Calculated properties

crystal  case  method  remark  energy change of reaction from isolated reactants to adsorbed products [eV]
Ru(0001) (clean surface)  reaction [C2H2N3]H* + Ru(EtCp)2 → [C2H2N3]Ru(EtCp)* + EtCpH (Ru(EtCp)2 = bis(ethylcyclopentadienyl)ruthenium) at a full inhibitor layer of 1,2,4-triazole (bound by triazole → C2H3N3*; 3.8 per nm²), less one molecule per cell,, 1.57 nm² cell  rev-vdW-DF2//r²SCAN+rVV10  not checked against measurements  0.19
Mo(110) (clean surface)  reaction BuNH2 → C4H10N* + H* (by N-H scission; BuNH2 = butylamine), 1.12 nm² cell  r²SCAN+rVV10  not checked against measurements  -2.54